## wurtzite AlN (P63mc), S on N's site next to a vacancy of Al, charge -1, spin 1/2, about C1 symmetry, nucleus: N with 4 Al at 1.88 to 1.90 Å, 2.89 Å from the atom with the most spin, the higher in isotropic coupling's size of 2 such
r2SCAN on HSE06 geometries results
remark: in a test radical the isotropic part was over 25% off the all-electron value
a_iso(¹⁴N): 5.11 MHz
dipolar hyperfine coupling T of ¹⁴N (A∥ = A_iso + 2T): 2.48 MHz

## beta-trisilicon tetranitride (No. 176), Al_Si-B_Si pair, charge -1, spin 1/2, about Cs symmetry, nucleus: N with 1 B at 1.59 Å and 2 Si at 1.73 Å, 2.58 Å from the atom with the most spin, mean of 2 alike
r2SCAN on HSE06 geometries results
remark: in a test radical the isotropic part was over 25% off the all-electron value
a_iso(¹⁴N): 5.16 MHz
dipolar hyperfine coupling T of ¹⁴N (A∥ = A_iso + 2T): 1.97 MHz